Simulation summary

When intermetallic NiCu2Zn [P4/mmm] is calculated with anisotropic Eliashberg theory in r2SCAN, the anisotropic Migdal–Eliashberg critical temperature Tc (r²SCAN, SOC-corrected where applicable) is 0.0 K.

We ran anisotropic Eliashberg theory in r2SCAN on Ba4O3 (barium oxide) [R-3m] and found that its anisotropic Migdal–Eliashberg critical temperature Tc (r²SCAN, SOC-corrected where applicable) is 0.1 K.

We ran anisotropic Eliashberg theory in r2SCAN on intermetallic La2Rh [Pnma] (spin-orbit: if heavy) and found that its anisotropic Migdal–Eliashberg critical temperature Tc (r²SCAN, SOC-corrected where applicable) is 2.5 K.

We ran anisotropic Eliashberg theory in r2SCAN on intermetallic NbPd7 [Cmmm] (spin-orbit: if heavy) and found that its anisotropic Migdal–Eliashberg critical temperature Tc (r²SCAN, SOC-corrected where applicable) is 0.0 K.

When La2Ni3ZnSi4 [P-4m2] is calculated with anisotropic Eliashberg theory in r2SCAN, the anisotropic Migdal–Eliashberg critical temperature Tc (r²SCAN, SOC-corrected where applicable) is 0.1 K.

When intermetallic YPd2Al3 [P6/mmm] is calculated with anisotropic Eliashberg theory in r2SCAN, the anisotropic Migdal–Eliashberg critical temperature Tc (r²SCAN, SOC-corrected where applicable) is 0.7 K.

When Sc3TiN4 [Cmmm] (spin-orbit: if heavy) is calculated with anisotropic Eliashberg theory in r2SCAN, the anisotropic Migdal–Eliashberg critical temperature Tc (r²SCAN, SOC-corrected where applicable) is 1.3 K.

We ran anisotropic Eliashberg theory in r2SCAN on Ti3C2As [P63/mmc] and found that its anisotropic Migdal–Eliashberg critical temperature Tc (r²SCAN, SOC-corrected where applicable) is 14.5 K.

When intermetallic Sr3AgZn [P21/m] is calculated with anisotropic Eliashberg theory in r2SCAN, the anisotropic Migdal–Eliashberg critical temperature Tc (r²SCAN, SOC-corrected where applicable) is 0.0 K.

We ran anisotropic Eliashberg theory in r2SCAN on Sc2Nb3Ge3 [Amm2] and found that its anisotropic Migdal–Eliashberg critical temperature Tc (r²SCAN, SOC-corrected where applicable) is 0.2 K.

We ran anisotropic Eliashberg theory in r2SCAN on silver subfluoride (Ag2F) and found that its anisotropic Migdal–Eliashberg critical temperature Tc (r²SCAN, SOC-corrected where applicable) is 0.0 K.

When barium monosilicide (BaSi) [Cmcm] is calculated with anisotropic Eliashberg theory in r2SCAN, the anisotropic Migdal–Eliashberg critical temperature Tc (r²SCAN, SOC-corrected where applicable) is 0.0 K.

We ran anisotropic Eliashberg theory in r2SCAN on Sc2Ti2N3 (scandium titanium nitride) [C2/m] and found that its anisotropic Migdal–Eliashberg critical temperature Tc (r²SCAN, SOC-corrected where applicable) is 1.1 K.

We ran anisotropic Eliashberg theory in r2SCAN on Ti8C5 (titanium carbide) [R-3m] and found that its anisotropic Migdal–Eliashberg critical temperature Tc (r²SCAN, SOC-corrected where applicable) is 0.0 K.

We ran anisotropic Eliashberg theory in r2SCAN on CaAg2Si2 (calcium silver silicide) [I4/mmm] and found that its anisotropic Migdal–Eliashberg critical temperature Tc (r²SCAN, SOC-corrected where applicable) is 0.0 K.

We ran anisotropic Eliashberg theory in r2SCAN on ScTi2N2 (scandium titanium nitride) [C2/m] (spin-orbit: if heavy) and found that its anisotropic Migdal–Eliashberg critical temperature Tc (r²SCAN, SOC-corrected where applicable) is 0.9 K.